DFT results

crystal	space group	case	theory	result
MoTa₃	P2₁/m, #11	(001) surface plane, 11.0 Å film	DFT-HSE06	theoretical bandgap energy 0.00 eV
CuZr₄P	P4/mcc, #124	neutral P antisite on the Cu site, 24-atom cell	DFT (LDA)	DOS near EF (about ±0.4 eV) 0.864 states/eV per atom